First-principles data

SnZnSeTe (Pm) was studied in MS1, where its average volume per atom equals 30.2 A^3/atom. Within optB88-vdW, Sc6CoNi3Zn2 (I4mm) is found to have a density of states within about 0.4 eV of the Fermi energy of 0.726 states/eV per atom. Within DFT (r2SCAN), MgAl2Se4 (I-4) is found to have a static dielectric constant κ of 7.4. Ba2Au3Pb (Pmm2) was studied in DFT (r2SCAN), where its lowest zone-centre optic mode frequency (negative when imaginary) equals 33.23 cm-1. RbFeF6 (R-3m) was studied in MGGAC, where its total magnetic moment per atom equals 0.37 μB per atom. MgPb2I6 (C2/m) (-1.5% uniaxial strain parallel to [010]) was studied in PET-MAD-S 1.6+D3(BJ) (machine-learned potential) (remark: without LO-TO splitting), where its top zone-centre optical mode equals 208 cm-1. Within DFT (r2SCAN), TaAu3Al2 (P4/mmm) is found to have a density of states within about 0.2 eV of the Fermi energy of 0.293 states/eV per atom, a directionally averaged bare plasma frequency of 6.041 eV, an in-plane Drude plasma frequency of 6.341 eV, a bare c-axis plasma frequency ω_p,c of 5.391 eV, a product of resistivity and electron mean free path, averaged over directions of 11.72 10⁻¹⁶ Ω m² and a ρλ perpendicular to the c-axis of 10.82 10⁻¹⁶ Ω m². Cs6Te2SeS (P3) was studied in DFT-PBEsol, where its static dielectric constant κ equals 8.0. Within DFT-PBEsol, Pb2SnSeS2 (C2/c) is found to have a lowest zone-centre optic mode frequency (negative when imaginary) of -75.70 cm-1. Ga5AlPAs5 (P3m1) was studied in DFT (r2SCAN), where its lowest zone-centre optic mode frequency (negative when imaginary) equals 40.47 cm-1, its isotropic average of the lattice thermal conductivity tensor at room temperature equals 33.90 W/m-K, its κ_L perpendicular to c at room temperature equals 38.41 W/m-K and its directionally averaged lattice thermal conductivity at room temperature without isotope scattering equals 34.57 W/m-K. Within MACE-MPA-0 (machine-learned potential), Mo3Rh5 (Amm2) is found to have a compression modulus of 283 GPa. CaTa2O6 (C2/m) was studied in DFT-PBEsol, where its elastic-constant Debye temperature T_D equals 392.5 K. MnP-type NiGe (under biaxial strain of +1.6% in the (010) plane) was studied in hybrid DFT (HSE06), where its calculated band gap equals 0.00 eV. Within rigid-ion Morse (force field), Ni2ZrTiO6 (R3) is found to have a compression modulus of 164 GPa. Ga4TiO8 (C2/m) was studied in SevenNet-0 (machine-learned potential), where its heat of formation equals -2.16 eV atom⁻¹. Ga5AlP6 (P31m) was studied in r2SCAN-L, where its calculated lowest direct bandgap equals 1.750 eV. Cu2CdSnTe4 (I-42m) (-0.8% uniaxial strain along [001]) was studied in MACE-MPA-0 (machine-learned potential), where its strain energy per atom equals 0.161 meV per atom and its applied uniaxial stress (σ > 0 for tension) equals -0.203 GPa. Within PET-OMat-S (machine-learned potential), Zr3PtNi2Zn3 (P-62m) is found to have an average volume per atom of 16.4 A^3/atom. Within DFT-PBEsol, CaMg3P2N6 (P1) is found to have a directionally averaged hole effective mass (harmonic mean) of 1.279 m₀, a shear modulus (VRH average) of 78.26 GPa, a Young's modulus E in the Hill approximation of 199.5 GPa, a Hill-averaged Poisson ratio of 0.275 and a longitudinal acoustic velocity (polycrystalline average) of 8.994 km/s. Within DFT-PBEsol, Cd3Zn2Te5 (Imm2) (remark: doubtful) is found to have an average ε_∞ of 9.116, an isotropic average of the lattice thermal conductivity tensor at room temperature of 4.401 W/m-K, a directionally averaged lattice thermal conductivity at room temperature without isotope scattering of 4.462 W/m-K and a long-wavelength index of refraction (isotropic average) of 3.019. CsBi2F7 (Cmmm) (+1.5% uniaxial strain along [001]) was studied in hybrid DFT (HSE06), where its largest F–ligand distance in the first coordination shell equals 2.341 Å and its mean transverse strain ε_trans equals -0.234 %. Within DFT (r2SCAN), Li6PO5I (F-43m) is found to have an average volume per atom of 11.4 A^3/atom. InAl2P3 (I-4m2) was studied in DFT-PBEsol, where its calculated band gap equals 1.46 eV. LiC2O2 (C2/m) was studied in hybrid DFT (HSE06), where its lowest zone-centre optic mode frequency (negative when imaginary) equals 89.10 cm-1. Hf6MoWCo4 (I4/mmm) (at the lattice parameters of Al6MoWCo4) was studied in DFT-PBEsol, where its density of states within about 0.4 eV of the Fermi energy equals 0.839 states/eV per atom. Within PET-OMat-S (machine-learned potential), InGa4PAs4 (R3m) is found to have a shear modulus (VRH average) of 35.22 GPa, a Young's modulus E in the Hill approximation of 87.91 GPa, a C11 of 108.8 GPa, a C12 of 34.37 GPa, a C13 of 28.71 GPa and a C33 of 122.2 GPa. Within hybrid DFT (HSE06), NbW5V2 (I4/mmm) (remark: without LO-TO splitting) is found to have a top zone-centre optical mode of 296 cm-1. Within PET-MAD-S 1.6 (machine-learned potential), Zr3NbN2 (Amm2) is found to have a compression modulus of 177 GPa. La2NiIr (Cm) was studied in AM05, where its density of states within about 0.4 eV of the Fermi energy equals 1.024 states/eV per atom. SrMgGa4 (P-6m2) was studied in HISS, where its compression modulus equals 49 GPa. TiW5Al2C4 (P3m1) was studied in mBEEF, where its calculated band gap equals 0.00 eV. Within DFT (r2SCAN), Ti2NbCo6Ga3 (Immm) is found to have a heat of formation of -0.46 eV atom⁻¹.